Simulation summary

At the binary-encounter-Bethe (BEB) theory on Hartree-Fock orbitals with an ωB97M-V threshold level, gaseous SiCl3(iPr-amd) (name: trichloro(N,N'-diisopropylacetamidinato)silane) (remark: this method missed its lab check) shows a maximum total electron-impact ionization cross section of 34.7 Å². At the r2SCAN ΔSCF level, the Y-P pair (Y_Ge–P_Ge) in alpha-quartz GeO2 (charge 0, atom: O with 1 P at 1.49 Å and 1 Y at 2.20 Å, 1.5 Å from the defect) (remark: such values missed their lab check) shows an O 1s binding energy shift with respect to the pristine bulk of 0.16 eV, an O 1s initial-state CLS vs. defect-free bulk of -0.44 eV and a core-hole screening component of the oxygen 1s XPS chemical shift vs. the defect-free crystal of 0.60 eV. According to r2SCAN+rVV10, a freestanding (001)-oriented monoclinic HfO2 (P21/c) thin film with a thickness of 6 cation layers (2×1 cell, bare, doped with 1 N for O and 1 F for O per 53 Å² cell, dopants in the second cation layer) (remark: this method missed its lab check) has a seg. energy w.r.t. film centre (negative = favourable) of -0.034 eV per N. At the ωB97M-V/C-PCM//B3LYP-D4 level, the breaking of the Si-O bond by H2O attack on Si(CH3)3-OH (a molecular model of low-k organosilicate) in aqueous media (3 further explicit waters, in pure water, direct path with no adduct) (remark: this method missed its lab check; the change with temperature is unreliable) shows a decadic logarithm of the Eyring–Polanyi rate per bond in s⁻¹ at 80 °C in neat water of -12.5 and a decadic logarithm of the Eyring–Polanyi rate per bond in s⁻¹ at 160 °C in neat water of -9.4. According to LAK on r2SCAN geometries, a Zn atom (bonded to 4 O; 2.77 Å from the defect) at an O vacancy holding one H (charge -1; as H on metal; the missing O was bonded to 4 Zn; nearest metals Zn at 1.6 Å, Zn at 1.6 Å, Zn at 1.8 Å, Zn at 2.1 Å and Zn at 3.3 Å) in amorphous indium zinc oxide with an atomic In:Zn ratio of 1:2 (remark: such values missed their lab check; a learned potential made the glass; it may ionize in a larger cell; metals trap two of the electrons, and in HSE06 such forms are almost never as stable as charge +1) has a C_Q(⁶⁷Zn) of 16.0 MHz. According to r2SCAN ΔSCF, a Ga atom (neighbours O at 1.88, 1.89, 1.93 and 1.98 Å; H at 1.68 Å; nearest metal Ga at 2.78 Å; 1.68 Å from the defect) at interstitial H (charge -1; as H on metal; nearest metals Ga at 1.7 Å, Ga at 1.8 Å, Ga at 2.8 Å, Ga at 3.0 Å and Ga at 3.6 Å) in amorphous gallium zinc oxide with an atomic Ga:Zn ratio of 5:1 (remark: not checked against measurements; a learned potential made the glass; usually not the lowest form at this charge; includes a lasting rearrangement of the glass; without the cell's charged background, about 0.2 eV higher per unit of positive charge) has a Ga 2p BE shift vs. mean Ga BE of the defect-free film of -0.30 eV. According to HSE06, the H-Ti pair (H_i–Ti_Ga) in beta-Ga2O3 [C2/m] (charge +1, spin 1/2, on the Ga site with 6 O at a mean 2.00 Å, about C1 symmetry, nucleus: Ga with 6 O at 1.92 to 2.13 Å, 3.19 Å from the atom with the most spin) has a ⁶⁹Ga quadrupole coupling constant of 19.4 MHz, a quadrupolar asymmetry parameter η_Q of 0.19, a spin density integrated over the atom's Voronoi cell of 0.003 electrons, a N_s↑ − N_s↓ in the atom's PAW sphere of 0.003 electrons and a local p-channel spin population (PAW-sphere projection) of 0.001 electrons. According to HISS, a N-on-O substitution (N_O) in zircon (ZrSiO4) (net spin 1 μB at charge +2 and 0 μB at charge +1, in a metastable form at charge +2) (remark: one charge is never the lowest (negative U); the same atoms are lower as another defect; this method missed its lab check) has a (2+/1+) level relative to the valence band maximum of 1.60 eV and a (2+/1+) level's depth below the conduction band minimum of 5.82 eV. According to harmonic transition-state theory on RPBE//rev-vdW-DF2, Rh(acac)(CO)2(ads) → Rh(CO)2(ads) + acac(ads) on Rh(211) at a precoverage of 11.2 B nm⁻² (1.78 nm² cell, acac: acetylacetonate) (remark: no saddle, and the path may rise further; may be too fast, as any rise to the separated fragments isn't counted) has a log10 of the reaction probability per gas-surface collision at 300 °C of -4.0. According to PBEsol, the band of the bend of CH bonded to two C and Ru (mixed with the C-C stretch of CH bonded to two C and Ru; the 4th highest in wavenumber of 6 such; 2 modes per cell) at the reacting site after the step RuCp2 → C10H9Ru* + H* (RuCp2 dissociates at a C-H bond of a ring) on pristine Ru(0001) (1.0 nm² cell) (remark: not checked against measurements; the product may have lower forms) has an infrared intensity I_⊥ (per cell, field perpendicular to the surface plane) of 2.7 km/mol. According to r2SCAN+rVV10 + SOC, Ru_B defect in a freestanding h-BN monolayer (remark: the conduction band edge is a weakly bound state; such values missed their lab check) has a (1+/0) level's depth below the conduction band minimum of 4.98 eV and a (0/1−) level's depth below the conduction band minimum of 1.64 eV. According to DD-r2SCAN, As on Si's site next to S on O's site in alpha-quartz SiO2 [P3221] (in its lowest form at each charge) (remark: not checked against measurements) has a relaxation volume at charge -1, Fermi level at the top of the valence band of 33.6 Å^3, a defect relaxation volume in charge state -1 at E_F = E_CBM of 12.9 Å^3, a ∂E^f/∂ε_biax, (001) plane, tensile ε > 0, q = -1, E_F = VBM of -154 meV/%, a rate of change of the formation energy with uniaxial-stress tensile strain along [100], q = -1, Fermi energy at the valence band edge, lowest value over orientations of -109 meV/% and a max. dE_f/dε over orientations (uniaxial stress ∥ [100], tensile ε > 0, q = -1, E_F = E_VBM) of -22 meV/%. At the RPBE//rev-vdW-DF2 level, AlH(CH3)I(ads) → Al(CH3)I(ads) + H(ads) on Al/Cu-terminated η2-CuAl(001) in the b < c < a axis setting (remark: no saddle was found on the path) shows a barrier along the proposed path, relative to the adsorbed reactant of 0.54 eV and an apparent activation energy along the proposed path, relative to the reactant in the gas phase of -0.90 eV. According to r2SCAN, an In atom (neighbours O at 2.09, 2.14, 2.22, 2.22, 2.37 and 2.42 Å; nearest metal Ga at 3.03 Å; 4.07 Å from the defect) at an O vacancy with one H 2.9 Å away (charge 0; as H on metal; the missing O was bonded to 3 In and 1 Ga; the metals nearest to the vacant site are In at 1.8 Å, In at 2.2 Å, Ga at 2.2 Å, In at 3.4 Å and In at 3.6 Å) in amorphous InGaZnO4 (remark: a learned potential made the glass; it may ionize in a larger cell; this form is never the stable one in HSE06) has a N_s↑ − N_s↓ in the atom's PAW sphere of 0.002 electrons, a l = 1 projected spin population in the atom's PAW augmentation sphere of 0.001 electrons and a local d spin magnetization in the PAW sphere of 0.000 electrons. At the r2SCAN level, an ordered substitutional alloy with Ag occupying 1/16 of the Mo sites in Mo [Im-3m] (neutral Mo15Ag cell of symmetry Pm-3m) (remark: good to about 1 Å³) shows a (V_alloy − V_host) per Ag atom of 1.5 Å^3. According to G0W0@ωB97X-D3(BJ)//ωB97X-D3(BJ), gaseous GaMe2(OCH2CF3) (name: dimethyl(2,2,2-trifluoroethoxo)gallium) (remark: not checked against measurements) has a vertical ionization energy from occupied level 2 (counted from the HOMO, degenerate levels as one) of 10.8 eV, a vertical ionization energy from occupied level 3 (counted from the HOMO, degenerate levels as one) of 11.0 eV, a vertical ionization energy from occupied level 4 (counted from the HOMO, degenerate levels as one) of 13.1 eV, a vertical ionization energy from occupied level 5 (counted from the HOMO, degenerate levels as one) of 14.2 eV, a vertical ionization energy from occupied level 6 (counted from the HOMO, degenerate levels as one) of 14.3 eV and a vertical ionization energy from occupied level 7 (counted from the HOMO, degenerate levels as one) of 14.4 eV. At the r2SCAN on HSE06 geometries level, an Au-on-Zr substitution (Au_Zr) in monoclinic ZrO2 [P2_1/c] (charge 0, spin 1/2, about C1 symmetry, nucleus: O with 2 Zr at 2.08 to 2.12 Å and 1 O at 2.38 Å, with the most spin) (remark: this charge is never the stable one; in a test radical the isotropic part was over 25% off the all-electron value) shows an isotropic ¹⁷O HFCC of -88.3 MHz and an anisotropic ¹⁷O hyperfine coupling constant b (A∥ = a + 2b) of -112 MHz. At the DLPNO-CCSD(T)/CBS//B3LYP-D4 plus ωB97M-V/SMD solvation level, cleavage of SiF3-SiH2BH3⁻ at its Si-Si bond by HF2⁻ in water, as a cluster model for boron-doped silicon (3 further explicit waters, etchant at 1 mol/L) (remark: this method missed its lab check; continuum solvation is poor at so high a charge) shows a ΔG(separated reactants → reactant complex) at 25 °C of 35.6 kJ mol⁻¹ and a G_rel of the product complex (25 °C, reference: infinitely separated reactants) of -130.2 kJ mol⁻¹. At the r2SCAN-D4//ωB97X-D3(BJ) level, the gas-phase dissociative ionization e⁻ + As(iPr)3 → As(iPr)2⁺ + iPr + 2 e⁻ (remark: not checked against measurements) shows a 0 K thermochemical threshold energy of 9.34 eV. According to r2SCAN ΔSCF on r2SCAN+rVV10 geometries, a C atom (in C8H25N4Ti; bonded to 3 H and N; one of 8 alike) of reacted Ti(NMe2)4 (turned into C8H25N4Ti (with H from the slab, on O)) on β-Si3N4(0001) with 6.0 OH and 6.0 NH per nm² (coverage 0.67 per nm²) (remark: its lab check passed, but had no case like this; the surface is metastable, as it has a lower form; other products may be lower) has a C 1s core ionization energy (relative to the vacuum level of the surface with no adsorbate, calibrated using one experimental peak) of 290.76 eV. At the r2SCAN level, an O atom (bonded to 2 Ga and 1 Zn; 3.47 Å from the defect) at interstitial H (charge -1; as a hydroxyl; nearest metals Ga at 2.5 Å, Zn at 2.5 Å, Ga at 2.5 Å, Ga at 2.7 Å and Ga at 2.8 Å) in amorphous gallium zinc oxide with an atomic Ga:Zn ratio of 2:1 (remark: not checked against measurements; a learned potential made the glass; metals trap two of the electrons; without the cell's charged background, about 0.2 eV higher per unit of positive charge; with the core hole its sign may differ) shows an O 1s XPS binding energy shift (initial-state approximation) referenced to the mean of all O sites in the defect-free film of -0.20 eV and an initial-state O 1s core-level shift (CLS) from the same atom's binding energy in the pristine structure of -0.35 eV. According to rev-vdW-DF2, SiCl4 adsorbate on RuSi(110) in the CsCl structure, terminated by both Ru and Si, carrying 14.4 preadsorbed Si per nm² (0.97 nm² cell) (remark: this method missed its lab check on clean surfaces) has an adsorption energy (negative values indicate binding) of -0.42 eV and a shift in adsorption energy vs. the clean surface (positive if weaker) of -0.01 eV. At the r2SCAN molecular dynamics level, the recoil ejection of TiH from the surface of clean TiN(100) surface after addition of 5.6 H/nm² (kick along the outward normal to the group TiH as a whole, which has 4 Ti-N and 1 Ti-H bonds to the surface and whose Ti lies 2.19 Å below the highest atom, 0.71 nm² cell at 0 K, one trajectory after a recoil of 8.847 eV) shows a potential energy gained by the system at time 102.74 fs of 7.12 eV and a potential energy gained by the system at time 131.24 fs of 7.30 eV. According to r2SCAN, an unsupported 1.2-nm-thick nanosheet with (11-20) faces, made of trigonal Ni2Al3 [P-3m1] (6 atomic layers) has a g(E_F), electronic density of states per atom at the Fermi level of 0.331 states/(eV atom). According to LAK on r2SCAN geometries, an O atom (bonded to 3 Ga at 1.82 to 2.08 Å) in amorphous In-Ga oxide (In:Ga = 1:5) (defect-free, quenched sample 6) (remark: such values missed their lab check; a learned potential made the glass) has a ¹⁷O QCC (C_Q) of 6.02 MHz. At the DD-r2SCAN + one-dimensional multiphonon theory with HSE06 coupling level, a Hg-on-Mg substitution (Hg_Mg) in rock-salt MgO (net spin 1 μB at charge +1 and 0 μB at charge 0) (remark: other routes probably dominate; such values missed their lab check badly, and real capture can be far faster) shows a hole-capture cross section of the 0 charge state at 300 K, direct multiphonon process of 1.4e-19 cm². At the r2SCAN level, an O atom (bonded to 3 In and 1 Ga; 3.39 Å from the defect) at an O vacancy (charge +2; the missing O was bonded to 4 In; nearest metals In at 2.1 Å, In at 2.2 Å, In at 2.4 Å, In at 2.7 Å and In at 3.2 Å) in amorphous In-Ga oxide (In:Ga = 2:1) (remark: not checked against measurements; a learned potential made the glass; without the cell's charged background, about 0.2 eV higher per unit of positive charge; with the core hole its sign may differ) shows an O 1s XPS binding energy shift (initial-state approximation) referenced to the mean of all O sites in the defect-free film of -0.18 eV and an initial-state O 1s core-level shift (CLS) from the same atom's binding energy in the pristine structure of -0.20 eV. According to LAK on r2SCAN geometries, an O atom (bonded to 4 Zn at 1.91 to 2.12 Å) in amorphous Ga-Zn oxide (Ga:Zn = 1:5) (defect-free, quenched sample 4) (remark: such values missed their lab check; a learned potential made the glass; the sign means little, as η is near 1) has a ¹⁷O QCC (C_Q) of -1.56 MHz. At the HSE06 level, N replacing O near the interface of an amorphous HfO2 layer on amorphous InGa3Zn2O8 (2.3 Å into the amorphous InGa3Zn2O8 from interface 1, at a site bonded to 2 Ga + 1 In) (remark: one site in one model; includes a wider rearrangement of the stack; not converged with the cell's size; its depth differs with its charge; this method missed its lab check; includes rebonding) shows a vertical transition level relative to the a-InGa3Zn2O8 valence band maximum, q = +5 → +4 of 2.68 eV, an E_relax after vertical transition (+5 → +4) of 1.68 eV and a configuration-coordinate difference ΔQ between the +5 and +4 charge states of 4.9 amu^½ Å. According to PBEsol, Al substituting for Ni at the Σ3 (111)[1-10] symmetric tilt boundary in fluorite NiSi2 (one solute atom per 0.88 nm²) (remark: not checked against measurements; a lower, rearranged form isn't counted) has a Rice-Wang change in work of separation per solute atom, solute at its most stable site on either fracture surface (negative if embrittling) of 0.87 eV. According to harmonic transition-state theory on optB88-vdW//rev-vdW-DF2, HCOOH* → HCOO* + H* on acac-precovered Ir(211) (1.6 acac/nm²) (1.82 nm² cell, acac: acetylacetonate) (remark: the same calculation in rev-vdW-DF2 missed its lab check on clean surfaces' barriers; the layer has a lower arrangement that the search missed; counts from the reactant's rearranged layer; the top may be too high, as its layer is in a higher form than the reactant's; the search may have missed a lower arrangement of the layer; any barrier to entering the layer is left out) has a common logarithm of the reaction probability per surface collision from the gas phase at 300 °C, layer blocking not included of 0.0. According to HSE06 on r2SCAN geometries, an O atom (bonded to 4 Zn; 3.68 Å from the defect) at interstitial H (charge +1; as a hydroxyl; nearest metals Zn at 2.2 Å, Zn at 2.4 Å, Zn at 2.5 Å, Zn at 2.6 Å and Zn at 3.0 Å) in amorphous In-Zn oxide (In:Zn = 1:5) (remark: such values missed their lab check; a learned potential made the glass; includes a lasting rearrangement of the glass) has a ¹⁷O QCC (C_Q) of 4.33 MHz.